At the rSCAN level, the rubidium potassium titanium chloride RbKTiCl6 [F-43m, No. 216] (remark: doubtful: it includes the strain energy of another functional's geometry) shows an energy of mixing ΔE_mix (reference states: K2TiCl6 and Rb2TiCl6, both in space group Fm-3m) of 1.052 meV/atom.